{"formula": "transition state of the gas-phase silylation Rh(acac)(cod) + SiHCl3 → Rh(SiCl3)(cod) + Hacac", "case": "singlet path, step 1 of 2; Hacac: acetylacetone (enol), acac: acetylacetonate, cod: 1,5-cyclooctadiene", "xc": "ωB97X-D3(BJ)", "magnitude of the imaginary frequency [cm-1]": 98, "Rh-H distance (additional bond between the two reactants) [Å]": 1.87, "Rh-H Mayer bond order (additional bond between the two reactants)": 0.22, "total Hirshfeld charge on the first reactant's atoms [e]": 0.03}
{"formula": "C(ads) on Ir(211) predosed with O to 5.5 atoms per nm²", "case": "1.09 nm² of surface per periodic cell", "xc": "r2SCAN+rVV10//rev-vdW-DF2", "remark": "the same calculation in rev-vdW-DF2 missed its lab check on clean surfaces", "formation energy (against CH4(g) and H2(g)) [eV]": 1.44, "change in adsorption energy from the clean surface (positive if weaker) [eV]": 0.16}
{"formula": "beta-trisilicon tetranitride", "case": "Si–H complex (Si_N–H_i), N sublattice position coordinated by 3 Si atoms, mean separation 1.73 Å, total spin magnetization 0 μB (charge state +2), 1 μB (charge state +1), metastable state of the +1 defect", "xc": "HSE06 hybrid DFT", "remark": "one charge is never the lowest (negative U); the pair isn't bound at some charges; such values missed their lab check", "relaxation energy (charge +2, from the geometry of charge +1) [eV]": 1.46, "Huang Rhys factor (charge +2, from the geometry of charge +1)": 20, "effective phonon energy (charge +2, along the +2/+1 configuration coordinate) [meV]": 68, "relaxation energy (charge +1, from the geometry of charge +2) [eV]": 1.01, "Huang Rhys factor (charge +1, from the geometry of charge +2)": 22, "effective phonon energy (charge +1, along the +2/+1 configuration coordinate) [meV]": 39}
{"formula": "H_i near the SiO2/GaN interface, both polar faces of GaN", "case": "1.6 Å into the amorphous SiO2 from interface 1, the Ga face, (0001), of GaN against SiO2, bonded to 1 O at charge +1, bonded to 1 Ga at charge -1", "xc": "TASK", "remark": "one site in one model; the H stays a proton, with its electrons on the stack's own atoms; the same calculation in HSE06 missed its lab check", "effective correlation energy U (charge 0) [eV]": -1.32}
{"formula": "Al2SiO5 (amorphous)", "case": "reaction Al-O + H2 → Al-H + H-O of one molecule with one Al-O bond, local geometry of one site picked for low-energy transition and final states: 1.7 Å bond from the attacked Al (4 O ligands) to the leaving O (bound to 2 Al, 126° apart)", "xc": "PBE0-D3(BJ) on r2SCAN+rVV10 geometries", "remark": "a learned potential made the glass; the attacked bond doesn't fully break", "computed gap of the cell at Γ (at the transition state) [eV]": 6.04, "computed gap of the cell at Γ (in the product) [eV]": 6.51}
{"formula": "In-Ga-Zn oxide (amorphous, 1:1:4 metal atomic ratio)", "case": "Zn atom (bonded to 4 O; 2.29 Å from the defect) at an O vacancy (charge +2; the missing O was bonded to 1 Ga and 3 Zn; nearest metals Ga at 1.8 Å, Zn at 2.0 Å, Zn at 2.3 Å, Zn at 2.5 Å and Ga at 2.9 Å)", "xc": "r2SCAN meta-GGA", "remark": "such values missed their lab check; a learned potential made the glass", "quadrupole coupling C_Q of ⁶⁷Zn [MHz]": 28.9, "field-gradient asymmetry η": 0.42}
{"formula": "amorphous In-Zn-O with In:Zn = 5:1", "case": "O atom (neighbours Zn at 2.07 Å (which has 4 O), In at 2.16 Å (5 O), In at 2.19 Å (6 O), In at 2.33 Å (6 O)), pristine structure from quench run 3, 1 eV line broadening, absolute energy scale set by the measured peak of ZnO", "xc": "r2SCAN with half a core hole", "remark": "not checked against measurements; a learned potential made the glass", "peak cross-section of the O K-edge absorption (1st of 2 peaks) [Mb]": 1.14, "peak cross-section of the O K-edge absorption (2nd of 2 peaks) [Mb]": 0.99}
{"formula": "reaction Mo(PhEt)2* → Mo(cyclo[C(CHCH3)CHCHCHCHCH])(PhEt)* + H* on Mo(321) precovered with 5.4 CO per nm²", "case": "1.67 nm² cell, PhEt: ethylbenzene", "xc": "rev-vdW-DF2", "remark": "the barrier may be too low, as DFT didn't follow the whole path", "C-H distance in the transition state (breaking bond) [Å]": 1.59, "magnitude of the transition state's imaginary frequency (rigid slab) [cm-1]": 861, "net Bader charge on the adsorbate in the transition state [e]": -1.03, "zero-point correction to the forward barrier [eV]": -0.11}
{"formula": "wurtzite aluminium nitride", "sg": "P6_3mc", "case": "Be–Ge complex (Be_Al–Ge_Al), charge -1, spin 1/2, about Cs symmetry, nucleus: Ge with 4 N at 1.95 to 2.00 Å, part of the defect and with the most spin", "xc": "DD-PBE0 on HSE06 geometries", "remark": "this charge is never the stable one", "net spin on the atom (in its Voronoi cell) [electrons]": 0.267}
{"formula": "YAG (Y3Al5O12)", "sg": "Ia-3d", "case": "K on Y's site, with the pure elements as reservoirs", "xc": "HSE06 hybrid DFT", "remark": "a hybrid suits this metal reservoir poorly; not checked against measurements", "formation energy with Fermi level in mid gap [eV]": 7.56, "most stable charge with Fermi level in mid gap [e]": -2, "formation energy with Fermi level at valence band top (charge +1) [eV]": 10.76, "formation energy with Fermi level at valence band top (charge 0) [eV]": 11.33, "formation energy with Fermi level at valence band top (charge -1) [eV]": 12.43, "formation energy with Fermi level at valence band top (charge -2) [eV]": 13.84}
{"formula": "Al2O3 on a 4H-SiC(0001) substrate", "case": "Al atom (bonded to 5 O at 1.88 to 2.05 Å; 4.1 Å from the defect's centre; 2.1 Å into the amorphous Al2O3 from the interface at the Si face (0001) of 4H-SiC) at interstitial H (charge +1; 4.0 Å into the amorphous Al2O3 from the interface at the Si face (0001) of 4H-SiC) in a stack", "xc": "PBEsol ΔSCF on HSE06 geometries", "remark": "atoms' shifts narrowly missed their lab check; one small model of the interface; the frozen core made Al's shifts 12% off in test molecules", "core-level Al 2p binding-energy shift (relative to the same atom without the defect) [eV]": 0.42, "initial-state part of the Al 2p shift (relative to the same atom without the defect) [eV]": 0.43, "final-state (screening) part of the Al 2p shift (relative to the same atom without the defect) [eV]": -0.01}
{"formula": "Pd(111) + 15.3 Br/nm² (adsorbed on the bare surface)", "case": "removal of one surface atom as PdBr2(g), simulation cell with a 0.79 nm² cross-section parallel to the surface", "xc": "RPBE//r2SCAN+rVV10", "remark": "not checked against measurements; a rebuilt layer, which a real surface needn't reach; an upper bound; its electronic state is in doubt; r2SCAN+rVV10's magnetism here may be an artefact", "removal energy (at the easiest site found, with any ligands taken from the surface) [eV]": 1.95}
{"formula": "Al3Sc", "sg": "Pm-3m", "case": "Sb on Sc's site, rich limits set by the pure elements or spontaneous vacancies, ignoring other compounds", "xc": "PBEsol on r2SCAN geometries", "remark": "not checked against measurements", "solution energy (Al-rich, Sb from bulk Sb) [eV]": 2.12, "solution energy (Sc-rich, Sb from bulk Sb) [eV]": 4.01}
{"formula": "hydroxylated alpha-phase Al2O3 (0001) with 15.3 × 10¹⁴ bridging OH groups per cm²", "case": "C atom (in a molecule with no bond to the surface; bonded to H and 2 C; one of 5 alike) of intact adsorbed aniline, adsorbed at an areal density of 0.73/nm²", "xc": "r2SCAN ΔSCF on r2SCAN+rVV10 geometries", "remark": "not checked against measurements", "core-level C 1s binding-energy shift (relative to C bonded to H and 2 C in gaseous aniline, a mean over 5 such atoms) [eV]": -0.54, "initial-state part of the C 1s shift (relative to C bonded to H and 2 C in gaseous aniline, a mean over 5 such atoms) [eV]": 0.29, "final-state (screening) part of the C 1s shift (relative to C bonded to H and 2 C in gaseous aniline, a mean over 5 such atoms) [eV]": -0.83}
{"formula": "nickel", "sg": "Fm-3m", "case": "freestanding 2.94 nm (100) film, thickness of 17 atomic planes", "xc": "RPBE on rescaled PBEsol geometries", "remark": "not checked against measurements", "excess energy over the bulk crystal (0 K) [eV/atom]": 0.091, "excess energy per nominal surface area (0 K) [J/m²]": 1.96}
{"formula": "bare GeO2(110) in the rutile structure", "case": "ordered monolayer of the alcohol C10H5F17O (R-OH → RO* + H*, R = 1H,1H,2H,2H-perfluorodecyl, H* on a surface anion), packing density 3.74 molecules/nm², 2 per supercell", "xc": "rev-vdW-DF2", "remark": "not checked against measurements; sensitive to the slab's thickness; protons moved, so the layer isn't quite the equation's product", "reaction energy per molecule (from the uncoated surface and the gas, negative if favourable) [eV]": -2.07, "reaction energy per area (from the uncoated surface and the gas, negative if favourable) [eV/nm²]": -7.7}
{"formula": "free-standing (001) slab of tetragonal (P42/nmc) Hf0.5Zr0.5O2 with 8 cation layers", "case": "indexed using lattice parameters 3.6, 3.6 and 5.2 Å, alternating planes of hafnium and zirconium, uptake of 2 H2O per 26 Å² cell on each face", "xc": "r2SCAN+rVV10", "remark": "not checked against measurements; it may have no barrier to the lower form; sensitive to the arrangement of H; only metastable", "mean bond length of H2O bound to 2 cations (at the face with the lower vacuum level) [Å]": 2.47, "mean Bader charge of H2O bound to 2 cations (at the face with the lower vacuum level) [e]": -0.01}
{"formula": "a-In2O3", "case": "O atom (bonded to 3 In; 2.77 Å from the defect) at interstitial H (charge -1; as a hydroxyl; nearest metals In at 2.5 Å, In at 2.7 Å, In at 2.9 Å, In at 2.9 Å and In at 3.1 Å)", "xc": "HSE06 on r2SCAN geometries", "remark": "such values missed their lab check; a learned potential made the glass; the structure isn't a minimum in HSE06; it may ionize in a larger cell; metals trap two of the electrons, and in HSE06 such forms are almost never as stable as charge +1", "quadrupole coupling C_Q of ¹⁷O [MHz]": 5.53}
{"formula": "initially bare amorphous HfO2, then modified (O replaced by 2 F: 7.5 per nm²)", "case": "recoil ejection of HfF from the surface, kick along the outward normal to the group HfF as a whole, which has 1 Hf-O and 5 Hf-F bonds to the surface and whose Hf lies 2.21 Å below the highest atom, 1.19 nm² cell at 0 K, one trajectory after a recoil of 15.19 eV, the departing fragment being the kicked atoms with any ligands that hung on them, less any that have broken away", "xc": "r2SCAN molecular dynamics", "remark": "may be off, as the trajectory didn't conserve energy well; a learned potential made the glass", "force pulling the departing fragment back (at 142.19 fs) [eV/Å]": -1.12, "force pulling the departing fragment back (at 166.19 fs) [eV/Å]": -1.07, "force pulling the departing fragment back (at 190.19 fs) [eV/Å]": -0.03, "force pulling the departing fragment back (at 214.19 fs) [eV/Å]": 3.89, "force pulling the departing fragment back (at 241.14 fs) [eV/Å]": 1.45}
{"formula": "cyclo[CH2CH2CH2CH2CH2CH2CH2CH2]_ads → cyclo[CH2CH2CH2CH2CH2CH2CH2CH]_ads + H_ads at the rhodium (100) surface", "xc": "harmonic transition-state theory on RPBE//rev-vdW-DF2", "remark": "the reactant is unbound in this method, so this means little", "log10 of the forward rate constant in s⁻¹ (200 °C)": 6.7, "log10 of the forward rate constant in s⁻¹ (300 °C)": 7.8, "log10 of the forward rate constant in s⁻¹ (400 °C)": 8.6}
{"formula": "amorphous In-Ga-Zn oxide (In:Ga:Zn = 2:1:2)", "case": "O vacancy with one H 3.6 Å away (charge 0; as H on metal; the missing O was bonded to 1 In, 1 Ga and 1 Zn; the metals nearest to the vacant site are In at 1.9 Å, In at 2.0 Å, In at 2.1 Å, In at 3.3 Å and In at 3.8 Å)", "xc": "HSE06 on r2SCAN geometries", "remark": "not checked against measurements; a learned potential made the glass; this form is never the stable one in HSE06", "standard deviation of the whole ESR pattern from In, Ga and H hyperfine splittings [mT]": 223.5, "standard deviation of the whole ESR pattern from In, Ga and H hyperfine splittings (without the nucleus that adds most) [mT]": 82.3, "participation ratio of the spin (as a share of a cell of about 160 atoms)": 0.066}
{"formula": "Si3Ge (space group P-4m2) in which Be replaces 2.08% of the Si atoms (7.5×10²⁰ cm⁻³)", "case": "ordered alloy, periodic neutral dopants, site beside 2 Si and 2 Ge, undoped r2SCAN lattice, site symmetry mm2, no SOC", "xc": "TASK on r2SCAN geometries", "remark": "not checked against measurements; another form is close in energy, and other methods may prefer it", "Fermi level below the valence band edge [eV]": 0.438, "Fermi level below the conduction band edge [eV]": 1.099}
{"formula": "amorphous In-Zn-O with In:Zn = 1:3", "case": "O atom (neighbours Zn at 1.98 Å (which has 4 O), Zn at 1.98 Å (4 O), In at 2.07 Å (5 O), Zn at 2.14 Å (5 O)), pristine structure from quench run 4, 1 eV line broadening, absolute energy scale set by the measured peak of ZnO", "xc": "LAK with a full core hole on r2SCAN geometries", "remark": "not checked against measurements; a learned potential made the glass", "peak cross-section of the O K-edge absorption (1st of 2 peaks) [Mb]": 0.97, "peak cross-section of the O K-edge absorption (2nd of 2 peaks) [Mb]": 0.81}
{"formula": "single antimony adatom on a bare NiAl(110) surface", "xc": "transition-state theory on r2SCAN+rVV10", "remark": "this method missed its lab check on barriers", "rate per path of hopping in the easiest direction (25 °C) [s⁻¹]": 1700, "rate per path of hopping in the easiest direction (100 °C) [s⁻¹]": 120000, "rate per path of hopping in the easiest direction (250 °C) [s⁻¹]": 1.5e+07, "rate per path of hopping in the easiest direction (400 °C) [s⁻¹]": 2.2e+08}
{"formula": "4H-SiC", "sg": "P63mc", "case": "Nb on Si's site, 4H polytype, quasi-cubic (k) Si site, neutral, 1 unpaired electron", "xc": "HSE06 hybrid DFT", "remark": "rough, as its electronic state depends on the k-points; the force constants are rough", "on-site force constant of Nb (softest direction) [eV/Å²]": 16.5, "on-site force constant of Nb (intermediate direction) [eV/Å²]": 19.0, "on-site force constant of Nb (stiffest direction) [eV/Å²]": 34.0}
{"formula": "beta-Ga2O3", "sg": "C2/m", "case": "Ca on Ga's site next to In on Ga's site, charge +1, spin 1, on the Ga site with 6 O at a mean 2.00 Å and the Ga site with 6 O at a mean 2.00 Å, about C1 symmetry, nucleus: O with 2 Ga at 1.91 to 2.08 Å and 1 Ca at 2.32 Å, with the most spin", "xc": "PBEsol on HSE06 geometries", "isotropic ¹⁷O hyperfine coupling a [MHz]": -12.2, "axial ¹⁷O hyperfine coupling b (A∥ = a + 2b) [MHz]": -39.1, "quadrupole coupling eQVzz/h of ¹⁷O [MHz]": -7.26, "net spin on the atom (in its Voronoi cell) [electrons]": 0.538}
{"formula": "gaseous Mg(OH)(Me-amd)", "case": "name: (N,N'-dimethylacetamidinato)(hydroxo)magnesium", "xc": "binary-encounter-Bethe (BEB) theory on Hartree-Fock orbitals with an ωB97M-V threshold", "remark": "not checked against measurements", "total electron-impact ionization cross section at 50 eV [Å²]": 16.7, "total electron-impact ionization cross section at 70 eV [Å²]": 17.9, "total electron-impact ionization cross section at 100 eV [Å²]": 17.6, "total electron-impact ionization cross section at 200 eV [Å²]": 14.2, "total electron-impact ionization cross section at 500 eV [Å²]": 8.44, "total electron-impact ionization cross section at 1000 eV [Å²]": 5.13}
{"formula": "amorphous In-Ga-Zn oxide (In:Ga:Zn = 1:3:6)", "case": "Ga atom (bonded to 4 O at 1.85 to 1.90 Å), defect-free, quenched sample 8", "xc": "HSE06 on r2SCAN geometries", "remark": "such values missed their lab check; a learned potential made the glass", "quadrupole coupling C_Q of ⁷¹Ga [MHz]": -17.7}
{"formula": "the gas-phase protolysis BCl(CH3)2 + HCl → BCl2CH3 + CH4", "xc": "ωB97M-V//ωB97X-D3(BJ)", "reaction enthalpy at 298 K [kJ/mol]": -76.7, "Gibbs energy of reaction at 100 °C and 1 bar [kJ/mol]": -72.1, "Gibbs energy of reaction at 200 °C and 1 bar [kJ/mol]": -70.8, "Gibbs energy of reaction at 300 °C and 1 bar [kJ/mol]": -69.3, "Gibbs energy of reaction at 400 °C and 1 bar [kJ/mol]": -67.7}
{"formula": "V_O–H complex near the a-HfO2/a-InGaZnO4 interface", "case": "d_int = 2.0 Å (in a-InGaZnO4, from interface #2)", "xc": "r2SCAN meta-GGA", "remark": "one site in one model; a metastable level in HSE06; the glass itself may hold the carrier; the passivant doesn't stay bonded at the defect; its depth differs with its charge; the same calculation in HSE06 missed its lab check", "transition level above valence band of amorphous InGaZnO4 (+2/+1) [eV]": 1.33}
{"formula": "SiH3OCH3(ads) → SiH2OCH3(ads) + H(ads) on HfSi(210) (Si termination, b < c < a setting)", "xc": "RPBE//rev-vdW-DF2", "activation barrier from the adsorbed reactant [eV]": 0.16, "energy of the transition state relative to the gas-phase reactant [eV]": -0.58}
{"formula": "shorted Hf0.5Zr0.5O2 FeCAP (Pca21 phase, (001) orientation) with RuAl(110) on both sides", "case": "8 cation planes in the ordered alloy film, lattice mismatch taken up by straining the CsCl-type RuAl, sharp-interface monodomain model, polarization relative to the cubic fluorite parent", "xc": "LDA on r2SCAN+rVV10 geometries", "remark": "not checked against measurements", "out-of-plane electric field in the film (negative if it opposes the polarization) [MV/cm]": 0.3}